DFT results

crystal; system; method; remark; O contribution to the valence band maximum; Ti-projected weight of the conduction band edge
perovskite CaTiO3 with 1 Ga_Ti and 1 Ta_Ti substitutions in 8 formula units; energetically preferred among sampled configurations, mechanically free, P1 structure; r²SCAN+rVV10; not checked against measurements; 0.94; 0.95